Crystal  System  Method  Remark  Br 3d5/2 BE (vs. E_vac of the adsorbate-free surface, one-point calibration to experiment) [eV]
hydroxylated monoclinic HfO2(-111) surface (2.3 terminal OH/nm², 2.3 bridging OH/nm²)  Br atom (in Br3Hf; bonded to Hf, and to Hf of the surface; one of 2 alike) of reacted HfBr4 (split into Br3Hf (on Hf and O) and Br (on Hf)), θ = 0.76 nm⁻²  r2SCAN ΔSCF on r2SCAN+rVV10 geometries  its lab check passed, but had no case like this; other products may be lower  74.19